Calculated properties

Crystal	System	Theory	Total spin moment ms of the cell [μ_B]
YBr3	neutral bromine vacancy (VBr) in a sheet, supercell of 32 atoms	DFT-PBEsol	1